With ωB97M-V/SMD//B3LYP-D4 with no outer waters, we obtain for aqueous [Si(C3H2O4)(OH)3]⁻ (trigonal bipyramidal, singlet, ligand bound by 2 carboxyl O; ligand, in any protonation state: malonate) a smallest Si–O_carboxyl WBI of 0.43, a greatest Wiberg BO of any Si–O(carboxy) bond of 0.55, a WBI_min(Si–OH) of 0.62 and a WBI_max(Si–OH) of 0.72.
Calculations on aqueous [Si(C2O4)(OH)4]²⁻ (octahedral, singlet, ligand bound by 2 carboxyl O; ligand, in any protonation state: oxalate) with ωB97M-V/SMD//B3LYP-D4 with no outer waters yield a smallest Si–O_carboxyl WBI of 0.36, a greatest Wiberg BO of any Si–O(carboxy) bond of 0.37 and a silicon–hydroxo Wiberg bond order (WBO) of 0.59.